Calculated properties

ordered MgS₀.₇₅Te₀.₂₅ [#38]; MACE-MPA-0 (machine-learned potential); volume per atom 25.9 A^3/atom